First-principles data

Calculations on the (110) surface of Zn2TeSe [I-42d] with r²SCAN yield a surface energy of 0.3 J/m².